With ωB97X-D3(BJ), we obtain for gaseous PtCl3⁺ (singlet, cation of: platinum trichloride) a harmonic frequency 1 of 6 (lowest to highest) of 47 cm⁻¹, a harmonic frequency 2 of 6 (lowest to highest) of 119 cm⁻¹, a harmonic frequency 3 of 6 (lowest to highest) of 120 cm⁻¹, a harmonic frequency 4 of 6 (lowest to highest) of 469 cm⁻¹, a harmonic frequency 5 of 6 (lowest to highest) of 483 cm⁻¹ and a harmonic frequency 6 of 6 (lowest to highest) of 484 cm⁻¹. With r2SCAN+rVV10, we obtain for a short-circuited Mo(110)/Hf0.5Zr0.5O2(001)/Mo(110) capacitor with a polar Pca2_1 film (4 cation planes thick, ordered alloy, bcc Mo strained to fit the film, abrupt single-domain model, polarization counted from cubic fluorite, planes counted from the interface that the polarization points away from) (remark: not checked against measurements) an out-of-plane polar shift between the cation and anion sublattices at cation layer 2 of 0.27 Å and an out-of-plane polar shift between the cation and anion sublattices at cation layer 3 of 0.28 Å. With RPBE//rev-vdW-DF2, we obtain for Rh(CH2CHCH2)* → Rh* + CH2CHCH2* on the Rh(111) surface a forward activation barrier from the adsorbed reactant of 0.82 eV. With PBEsol, we obtain for the band of the Si-N stretch of NH2 bonded to Si (mixed with the motion of the slab's own bonds; 2 modes per cell) at the reacting site before the step N-H* + Hf(MeCp)2Me(OMe) → N-Hf(MeCp)2(OMe)* + CH4 on β-Si3N4(0001) with NH2 and NH coverages of 6.0 and 6.0 nm⁻² (in-plane cell area of 1.5 nm²) a d_avg of the bonds involved in the stretching mode of 1.732 Å. With r2SCAN, we obtain for a Mg substitutional in diamond cubic silicon (ground-state configuration in each charge state) a ΔV_rel (q = -1, E_F = E_V) of 11.0 Å^3, a V_rel (q = -1, E_F = CBM) of 13.9 Å^3, a dΔE_f/dε for (001) in-plane biaxial strain (positive in tension), q = -1, ε_F = 0 at the VBM of -84 meV/%, a rate of change of the formation energy with uniaxial-stress tensile strain along [110], q = -1, Fermi energy at the valence band edge, lowest value over orientations of -64 meV/% and a strain coefficient of the formation energy (tension positive) for uniaxial loading along [110] with free lateral relaxation, most positive over orientations, charge -1, Fermi level at E_V of -15 meV/%. Calculations on an O atom (bonded to 1 In and 2 Zn; 2.81 Å from the defect) at an O vacancy holding one H (charge +1; as H on metal; the missing O was bonded to 3 In and 1 Ga; nearest metals In at 2.2 Å, Ga at 2.3 Å, In at 2.3 Å, In at 2.7 Å and Ga at 3.6 Å) in am-InGaZnO4 with HSE06 on r2SCAN geometries (remark: such values missed their lab check; a learned potential made the glass) yield a C_Q (e²qQ/h) of ¹⁷O of -3.92 MHz. With PBEsol on r2SCAN+rVV10 geometries, we obtain for a free-standing (101) film of 8 cation layers cut from polar orthorhombic (Pca21) HfO2 (polar axis c, with 4 H2O taken up on each face per 36 Å² cell) (remark: not checked against measurements; it may have no barrier to the lower form; some molecules are loosely bound and turn easily; sensitive to the arrangement of H; only metastable) a ΔE_vac (P+ surface minus P− surface) of -2.04 eV. With HSE06, we obtain for Al on Ba's site in tetragonal BaTiO3 (space group P4mm) (remark: the perfect host is probably unstable at 0 K; a further charge may be stable; this method missed its lab check) a most positive stable charge of 1 e and a lower end of the stable charge-state range of 0.00 e. With LDA, we obtain for silicon-alloyed rutile TiO2 containing 1 Si in place of Ti per 8 formula units (fully strained epitaxial (101) film on MoO2, P1 phase, ideal rutile axes) (remark: the same calculation in r2SCAN+rVV10 missed its lab check; the cell is polar, so this may be a frozen ferroelectric's response; r2SCAN+rVV10 missed a lab check of how strain shifts anatase's soft mode; undoped rutile TiO2 comes out much too soft) an a-axis soft-mode frequency of 91 cm⁻¹, a soft-mode frequency ω_s in the b direction of 53 cm⁻¹, a frequency of the soft mode polarized along c of 111 cm⁻¹, a soft-mode fraction of the ionic dielectric constant along a of 0.12, a Δε_soft/ε_ion along b of 0.16 and a Δε_soft/ε_ion along c of 0.22. Calculations on gaseous Al(PH3) (name: (phosphine)aluminium) with ωB97X-D3(BJ) yield a vibrational zero-point energy of 0.697 eV, a harmonic frequency of the softest vibrational mode of 211 cm⁻¹ and a highest vibrational frequency in the harmonic approximation of 2491 cm⁻¹. With r2SCAN-D4/SMD//B3LYP-D4, we obtain for H3PO4-assisted hydrolysis of the Si–N bond in the silicon nitride cluster model Si(NHSiH3)(NH2)2-NHSiH3 in aqueous solution (microsolvated by 3 extra waters, 1 mol/L etchant, associative route) (remark: this method missed its lab check) a Gibbs energy change ΔG for forming the prereaction complex from the separated reactants at 25 °C of -19.7 kJ mol⁻¹, a relative Gibbs energy of TS1 (Si-O formation, 25 °C, separated reactants taken as zero) of 14.6 kJ mol⁻¹, a G(first intermediate, adduct) − G(separated reactants) at 25 °C of -8.3 kJ mol⁻¹, a Gibbs free energy of the second transition state (H transfer) relative to the separated reactants at 25 °C of -5.4 kJ mol⁻¹, a Gibbs free energy of the second intermediate (adduct) relative to the separated reactants at 25 °C of -2.2 kJ mol⁻¹ and a Gibbs free energy change for forming the third intermediate (adduct) from the isolated reactants at 25 °C of -58.2 kJ mol⁻¹. Calculations on [WO(C6H4O2)(OH)2(H2O)] (solvent: water) (distorted octahedral, singlet, ligand bound by 2 phenolic O; ligand, in any protonation state: catecholate) with ωB97M-V/SMD//B3LYP-D4 with no outer waters yield a Wiberg bond order from W to the ligand's phenolic O of 0.67, a W–oxo Wiberg bond index of 1.78, a W–OH Wiberg bond index of 0.90 and a WBI for the W–O_water bond of 0.18. Calculations on the reaction Mo(CO)6 → Mo(CO)5* + CO* at a full inhibitor layer of octylphosphonic acid (bound by OctPO3H2 → PC8H18O3* + ½ H2; 5.4 per nm²), less one molecule per cell, on bare W(110) (1.48 nm² cell, gas at 10 Pa) with transition-state theory on r2SCAN+rVV10 (remark: not checked against measurements; from a constrained structure, not a true saddle; the final products' energy is unknown; the inhibitors move aside, over an unknown barrier; the reference layer relaxed to a lower form; the top may be a constrained point on the way into the layer; with estimated vibrations) yield a log10 of the site-normalised net rate (s⁻¹) at 150 °C, parallel reactions not considered of -44.4, a log10 of the site-normalised net rate (s⁻¹) at 250 °C, parallel reactions not considered of -36.1 and a log10 of the site-normalised net rate (s⁻¹) at 350 °C, parallel reactions not considered of -30.3. With RPBE//r2SCAN+rVV10, we obtain for the reaction HBr(g) → HBr(surface, split or whole) on TiO2(110) (rutile, initially clean) + 1.7 HBr(ads) per nm² (surface area of 1.15 nm² per cell) (remark: not checked against measurements; sensitive to the slab's thickness) an average reaction energy from zero to this coverage of -0.68 eV and an average ΔE of reaction over the coverage range from 0.9 per nm² to the present coverage of -0.61 eV. With r2SCAN, we obtain for a Cu interstitial defect in V2N (divanadium nitride) (space group P-31m) (remark: not checked against measurements) a solution energy of Cu relative to bulk Cu of 4.81 eV. Calculations on gaseous MoCpH(CO)3⁺ (doublet, cation of: tricarbonyl(cyclopentadienyl)hydridomolybdenum) with ωB97X-D3(BJ) yield a vibrational zero-point energy of 3.214 eV.